Calculated properties

hydroxylated α-quartz SiO2(0001) (9.7 geminal silanols/nm²), etch step (*O)2Si(OH)2 + H2O(g) + NH3(g) → (*O)Si(OH)3 + *OH + NH3(g) (H2O breaking the Si-O back bond, with NH3 as the proton's relay), 1.44 nm² slab model
functional: r²SCAN+rVV10
pre-reaction highest occupied energy level of the slab with respect to vacuum: -8.38 eV
lowest unoccupied level of the slab relative to the vacuum level before reaction: -1.92 eV
position of the slab's highest occupied electronic level after the step and loss of any gaseous product (vacuum level set to zero): -8.11 eV
lowest unoccupied eigenvalue of the reacted slab, referenced to the vacuum level, with no gas-phase products present: -1.75 eV

H-terminated Si(100)-(2×1), one H per dimer atom, after substituting Br for 5.1 H per nm², A = 1.18 nm² per surface cell
functional: r²SCAN+rVV10
remark: this method missed its lab check on level shifts
E_VBM − E_vac of the slab: -5.91 eV
conduction band minimum of the slab relative to vacuum: -4.57 eV